Compound; Space group; System; Method; Remark; Result
(11-20)-oriented Co4PtNi surface; No. 191; 6.0 Å thick film; PBEsol+DMFT; -; "maximum PM-phase persistent d-shell moment 1.457 μB; largest instantaneous d-electron local moment 1.837 μB; mass enhancement factor 3.702"
BaNiO3; No. 186; zirconium dopant on a barium site, 1 out of 6; PBEsol+DMFT; -; "maximum PM-phase persistent d-shell moment 0.715 μB; largest instantaneous d-electron local moment 1.280 μB"
Sr2MnPt7P3; No. 22; boron dopant on a phosphorus site (4-fold site), 1 out of 6; PBEsol+DMFT; -; "maximum PM-phase persistent d-shell moment 4.181 μB; largest instantaneous d-electron local moment 4.252 μB"
Ta2Nb3VC3; No. 156; neutral niobium-on-tantalum antisite (site 2 of 2), 36-atom supercell; PBEsol+DMFT; -; "maximum PM-phase persistent d-shell moment 0.161 μB; largest instantaneous d-electron local moment 1.785 μB"
Pd2Te; No. 139; -; PBEsol+DMFT; -; "maximum PM-phase persistent d-shell moment 0.014 μB; largest instantaneous d-electron local moment 0.670 μB; mass enhancement factor 1.036"
ZrTiAu2In4; No. 65; -; PBEsol+DMFT; -; "maximum PM-phase persistent d-shell moment 0.287 μB; largest instantaneous d-electron local moment 1.717 μB; mass enhancement factor 1.149"
VO; No. 129; -; PBEsol+DMFT; -; "maximum PM-phase persistent d-shell moment 0.506 μB; largest instantaneous d-electron local moment 1.789 μB; mass enhancement factor 1.746"
ScMnGe; P-62m; (10-10) surface, 16.9 Å film; PBEsol+DMFT; -; "maximum PM-phase persistent d-shell moment 3.178 μB; largest instantaneous d-electron local moment 3.409 μB"
Nb6FeSn; No. 200; aluminum dopant on an iron site, 1 out of 4; PBEsol+DMFT; -; "maximum PM-phase persistent d-shell moment 0.651 μB; largest instantaneous d-electron local moment 2.038 μB"
TaMo3Se7Te; No. 156; -; PBEsol+DMFT; -; "maximum PM-phase persistent d-shell moment 0.047 μB; largest instantaneous d-electron local moment 1.770 μB"
Ni3InSnSe2; No. 166; neutral tin-on-indium antisite, 28-atom supercell; PBEsol+DMFT; -; "maximum PM-phase persistent d-shell moment 0.081 μB; largest instantaneous d-electron local moment 0.980 μB"
Ti4Rh5Cu; No. 123; -; PBEsol+DMFT; -; "maximum PM-phase persistent d-shell moment 0.156 μB; largest instantaneous d-electron local moment 1.579 μB"
Zr2Ti2Cr3N7; No. 160; sulfur dopant on a nitrogen site (site 4 of 7), doped with 14.3% sulfur; PBEsol+DMFT; -; "maximum PM-phase persistent d-shell moment 2.680 μB; largest instantaneous d-electron local moment 2.944 μB"
Mn2Au3Al; No. 99; silver dopant on a gold site (next to 4 Al, 1 Au and 5 Mn), 1 out of 12; PBEsol+DMFT; -; "maximum PM-phase persistent d-shell moment 3.862 μB; largest instantaneous d-electron local moment 3.946 μB"
Ti6Ga2As; P-62m; -; PBEsol+DMFT; -; "maximum PM-phase persistent d-shell moment 0.177 μB; largest instantaneous d-electron local moment 1.657 μB; mass enhancement factor 1.222"
V2FePt6; No. 189; neutral platinum-on-vanadium antisite, 27-atom supercell; PBEsol+DMFT; not the ground state; "maximum PM-phase persistent d-shell moment 2.427 μB; largest instantaneous d-electron local moment 2.727 μB"
Zr2VCN2; No. 156; neutral carbon vacancy, 24-atom supercell; PBEsol+DMFT; -; "maximum PM-phase persistent d-shell moment 0.554 μB; largest instantaneous d-electron local moment 1.891 μB"
Na3VF6; P21/c; Hg substituting for Na (7-fold site), 16.7% Hg; PBEsol+DMFT; -; "maximum PM-phase persistent d-shell moment 1.955 μB; largest instantaneous d-electron local moment 2.103 μB"
fcc Fe; -; substitutional germanium, 1 out of 27; PBEsol+DMFT; -; "maximum PM-phase persistent d-shell moment 1.664 μB; largest instantaneous d-electron local moment 2.362 μB"
(110)-oriented eta-Mn3N2 surface; No. 139; 4.0 Å thick film; PBEsol+DMFT; not the ground state; "maximum PM-phase persistent d-shell moment 4.508 μB; largest instantaneous d-electron local moment 4.566 μB"
ScNi4Cd; F-43m; -; PBEsol+DMFT; -; "maximum PM-phase persistent d-shell moment 0.103 μB; largest instantaneous d-electron local moment 0.990 μB"
RhCo; I41/amd; (101) surface, 13.0 Å film; PBEsol+DMFT; -; "maximum PM-phase persistent d-shell moment 1.465 μB; largest instantaneous d-electron local moment 1.881 μB; mass enhancement factor 2.380"
CaMnF5; No. 15; zinc dopant on a manganese site, 1 out of 4; PBEsol+DMFT; not the ground state; "maximum PM-phase persistent d-shell moment 3.858 μB; largest instantaneous d-electron local moment 3.922 μB"
NbO; No. 221; rhodium dopant on a niobium site, doped with 16.7% rhodium; PBEsol+DMFT; -; "maximum PM-phase persistent d-shell moment 0.084 μB; largest instantaneous d-electron local moment 1.554 μB"
(001)-oriented Cd2CuP2O8 surface; No. 2; 13.0 Å thick film; PBEsol+DMFT; -; "maximum PM-phase persistent d-shell moment 0.860 μB; largest instantaneous d-electron local moment 0.938 μB"
Sc2Ni3Sn2; No. 8; -; PBEsol+DMFT; -; "maximum PM-phase persistent d-shell moment 0.168 μB; largest instantaneous d-electron local moment 0.982 μB; mass enhancement factor 1.268"
MnPdNiGa; I-4m2; -; PBEsol+DMFT; -; "maximum PM-phase persistent d-shell moment 3.686 μB; largest instantaneous d-electron local moment 3.811 μB"
FeGa; R-3m; -; PBEsol+DMFT; -; "maximum PM-phase persistent d-shell moment 1.641 μB; largest instantaneous d-electron local moment 2.244 μB"
CaFe2SiP; No. 107; neutral calcium vacancy, 25-atom supercell; PBEsol+DMFT; doubtful: the result may owe much to the strain of another method's geometry; "maximum PM-phase persistent d-shell moment 0.869 μB; largest instantaneous d-electron local moment 1.911 μB"
Na2TlFeO4; No. 10; -; PBEsol+DMFT; -; "maximum PM-phase persistent d-shell moment 4.747 μB; largest instantaneous d-electron local moment 4.770 μB"
(110)-oriented MoMnIrSi surface; No. 216; 6.3 Å thick film; PBEsol+DMFT; -; "maximum PM-phase persistent d-shell moment 3.483 μB; largest instantaneous d-electron local moment 3.663 μB"
VO2(R); -; cobalt dopant on a vanadium site, doped with 25% cobalt; PBEsol+DMFT; -; "maximum PM-phase persistent d-shell moment 0.811 μB; largest instantaneous d-electron local moment 1.606 μB"